{"compound": "Pd2SnZr", "space_group": "P6_3/mmc", "method": "HSE", "energy of formation [eV per atom]": -0.9}
{"compound": "Au4Ca3Sb4Sr", "space_group": "Fmm2", "method": "HSE", "volume [Å³ per atom]": 27}
{"compound": "AsAuCs2", "space_group": "Cmcm", "system": "under biaxial strain of -0.75% in the (001) plane", "method": "GGA-PBEsol", "volume [Å³ per atom]": 35}
{"compound": "SnSiO4", "space_group": "Cmmm", "system": "at 5 GPa", "method": "HSE", "computed smallest direct gap [eV]": 4.483}
{"compound": "As2GaIn5Sb4", "space_group": "Cm", "method": "r²SCAN", "computed band gap [eV]": 0.0}
{"compound": "Pt2NiGa", "space_group": "P4/mmm", "method": "MACE-MPA-0 (machine-learned potential)", "volume [Å³ per atom]": 14}
{"compound": "C3GeSi4", "space_group": "P-43m", "method": "RPA@r2SCAN", "energy of formation [eV per atom]": 0.2}
{"compound": "AsB4PSb2", "space_group": "Pmm2", "method": "DFT-LDA", "lowest optical phonon at the zone centre (negative if imaginary) [cm⁻¹]": 114.8}